Calculations on TiVW2O10 (space group Pmm2) with DFT-PBE (remark: doubtful: the cell and its end members may not have kept one structure) yield an energy of mixing ΔE_mix (reference states: TiWO5 and VWO5, both in space group Pmm2) of -3.504 meV per atom.